First-principles data

1. monoclinic Ca₂N₂F (space group C2/c, No. 15): PET-MAD-S 1.6 (machine-learned potential) (remark: without LO-TO splitting) ω_max(Γ) 1190 cm^-1